{"compound": "H adsorbed at the Ni termination of δ-Ni2Si(100) (b < a < c axis convention) in the presence of 2.9 pre-adsorbed CH2CHCH2 per nm²", "system": "1.05 nm² surface supercell", "method": "rev-vdW-DF2", "shortest bond from adsorbate H to surface Ni [Å]": 1.63}